DFT results

[harmonic transition-state theory on optB88-vdW//rev-vdW-DF2] the reaction Ir(MeCp)(chd)* + O* → Ir(cyclo[C(CH2)CHCHCHCH])(chd)* + OH* on Ir(211), chd: 1,3-cyclohexadiene (remark: the same calculation in rev-vdW-DF2 missed its lab check on barriers): log10 k_fwd (s⁻¹ per site, unit coverages) at 200 °C = -10.4, log10 k_fwd (s⁻¹ per site, unit coverages) at 300 °C = -6.4, log10 k_fwd (s⁻¹ per site, unit coverages) at 400 °C = -3.6
[r²SCAN with HSE06 band edges] zinc blende Ge0.5Si0.5 in F-43m, beryllium replacing silicon, with the pure elements as reservoirs (remark: not checked against measurements): formation energy with the Fermi level at midgap = 1.01 eV, most stable charge state with the Fermi level at midgap = -2 e
[transition-state theory on ωB97M-V//r²SCAN+rVV10] amorphous SiO2 with 4.1 OH per nm², carrying the product of O-H* + MoCp2H2 → O-MoH(C5H5)2* + H2, reaction MoH(C5H5)2* + H2 → MoH2(C5H5)* + CpH, 1.45 nm² cell, gas at 10 Pa (remark: not checked against measurements; from a constrained structure, not a true saddle; one patch of a glass that a learned potential made; the precursor's own reaction is doubtful; the slab has a lower form; with estimated vibrations): log10(net TOF / s⁻¹) at 150 °C, without competing reactions = -22.9, log10(net TOF / s⁻¹) at 250 °C, without competing reactions = -17.9, log10(net TOF / s⁻¹) at 350 °C, without competing reactions = -14.5, log10(net TOF / s⁻¹) at 450 °C, without competing reactions = -12.0
[DFT-HSE06] wurtzite AlN in P63mc, C on N's site, charge +2, spin 1/2, about Cs symmetry, nucleus: Al with 3 N at 1.81 Å and 1 C at 2.00 Å, 2.0 Å from the atom with the most spin (remark: this charge is never the stable one; the ground state is unsure; the isotropic part lacks core polarization): ²⁷Al isotropic hyperfine coupling constant = -10.6 MHz, axial part b of the aluminum-27 hyperfine interaction (A∥ = A_iso + 2b) = 0.91 MHz